Simulation summary

MnGa (P2$_1$3)
functional: HISS
calculated band gap: 0.00 eV

ZnO (P63mc)
functional: DFT-HSE06
calculated band gap: 2.45 eV
observed: ZnO (wurtzite, P63mc): band gap = 3.2 eV

BaLi$_2$Te$_2$ (I4/mmm)
functional: r²SCANh
calculated band gap: 2.17 eV

SrNiGa$_3$ (I4mm)
functional: DFT-HSE06
calculated band gap: 0.00 eV

InAl3As4 (P3m1), on the lattice of InAl3P4
functional: DSH
calculated band gap: 1.91 eV

SrHfF6 (R-3m)
functional: mTASK
calculated band gap: 9.46 eV

Ti$_4$CuAg (Cmmm)
functional: HISS+SOC
calculated band gap: 0.00 eV

ordered Mg$_{0.6}$Cd$_{0.4}$O (I4/mmm)
functional: HSE12
calculated band gap: 2.66 eV

Y$_2$AgAu$_3$In$_2$ (P-4m2)
functional: DFT-HSE06
calculated band gap: 0.00 eV

TaMoAs$_2$ (Imm2), (100) plane strained biaxially by +1%
functional: rSCAN
calculated band gap: 0.00 eV

RbK2Ag3Sb2 (R-3m, No. 166)
functional: DD-RSH-CAM
calculated band gap: 1.94 eV

MgGa$_2$SiN$_4$ (I-42m), (001) plane strained biaxially by -1.5%
functional: GW (G₀W₀@r²SCAN)
calculated band gap: 4.67 eV

Cu6Ga2N (Fm-3m)
functional: DFT-HSE06
calculated band gap: 0.00 eV

W$_2$NbIr (P4$_2$/mmc)
functional: DFT-HSE06
calculated band gap: 0.00 eV

TiAl$_2$Si$_2$ (P-3m1), keeping the ScAl$_2$Si$_2$ lattice
functional: DFT-HSE06
calculated band gap: 0.00 eV

CaI$_2$ (R-3m)
functional: r²SCAN+D3(BJ)
calculated band gap: 3.98 eV
observed: CaI2 (P-3m1): band gap = 6.0 eV

NaHgSbS4 (I-4)
functional: DD-RSH-CAM
calculated band gap: 3.44 eV

NbRh2Al (Fm-3m)
functional: DFT-r2SCAN
calculated band gap: 0.00 eV

Y2ZrO3 (I4/mmm), on the lattice of Y2ZrN3
functional: TPSS
calculated band gap: 0.00 eV

ScAsTe (P4/nmm)
functional: AM05
calculated band gap: 0.00 eV

Hf$_8$In (I4/mmm)
functional: DFT-PBEsol
calculated band gap: 0.00 eV

NS$_2$O (P-1), external pressure of 2 GPa
functional: HSE06+D3(BJ)
calculated band gap: 2.72 eV

NaScGeBr3Cl3 (P1)
functional: DFT-HSE06
calculated band gap: 3.92 eV

PbGe2SSeTe (I4mm)
functional: r²SCANh+SOC
calculated band gap: 0.62 eV